- antimony pentachloride (SbCl5) (P63/mmc): a learned potential, harmonic, on a structure that the potential relaxed and DFT didn't minimum optical mode frequency at Γ from a machine-learning force field (MLFF, imaginary modes negative) -17 cm⁻¹, ω_max(Γ) (MLIP, no LO-TO splitting) 406 cm⁻¹, minimum phonon frequency over cell-doubling q-points with a machine-learned interatomic potential (negative values denote imaginary frequencies) -17 cm⁻¹, largest imaginary phonon frequency from a machine-learning potential (given as negative, 0 if none) -17 cm⁻¹, maximum phonon frequency (machine-learning potential) 426 cm⁻¹
- lithium tantalum hydride LiTaH4 (I41/amd), element: H: PET-MAD, harmonic, on a structure that the potential relaxed and DFT didn't minimum optical mode frequency at Γ from a machine-learning force field (MLFF, imaginary modes negative) 142 cm⁻¹, ω_max(Γ) (MLIP, no LO-TO splitting) 1756 cm⁻¹, minimum phonon frequency over cell-doubling q-points with a machine-learned interatomic potential (negative values denote imaginary frequencies) 102 cm⁻¹, largest imaginary phonon frequency from a machine-learning potential (given as negative, 0 if none) 0 cm⁻¹, maximum phonon frequency (machine-learning potential) 1756 cm⁻¹, average phonon frequency from a machine-learning interatomic potential 944 cm⁻¹